Simulation summary

amorphous SiO2 with 4.1 OH per nm², band of the N-C stretch of CH3 bonded to N (mixed with the N-C stretch of CH2 bonded to C and N; one mode per cell) at the reacting site before the step O-H* + (O)2Hf(NEtMe)2* → (O)3Hf(NEtMe)* + HNEtMe (earlier: Hf(NEtMe)4 binds at O-H and loses NEtMe as HNEtMe, then the grafted group loses NEtMe as HNEtMe to another O-H), 1.5 nm² cell; DFT-PBEsol (remark: not checked against measurements; one small patch, and a learned potential made the glass; rough, from few k-points); in-plane infrared intensity Ix + Iy per cell: 31 km/mol